Computed values

crystal  symmetry  functional  formation energy from the elements [eV per atom]
Nb3InBi5  P6/mmm  r2SCAN+rVV10  0.04